[HSE06] BaMg3GeN4 in P-1, carriers: electrons: smallest principal electron effective mass (HSE06) = 0.32 mₑ, maximum eigenvalue of the electron effective mass tensor at the HSE06 level = 2.29 mₑ, assured conduction-band density of states effective mass at the HSE06 level = 0.37 mₑ, HSE06 Fermi surface complexity factor for electrons = 3.6, assured electron Fermi-surface complexity factor N_v*K* at the HSE06 level = 1, smallest HSE06 direct gap between the first and second conduction bands near the band edge = 0.16 eV
[r2SCAN+rVV10] Sc6O in P-31m: largest local moment = 0.18 μ_B, magnetization = 0.00 T, absolute spin polarisation at the Fermi level = 0.00 %, FM stabilisation energy against the most favourable competing order = -5 meV per magnetic atom